Calculated properties

Compound; Symmetry; Functional; Largest local magnetic moment (spin contribution) [μ_B]
hexagonal MnWN2; P63/mmc; HSE03; 4.076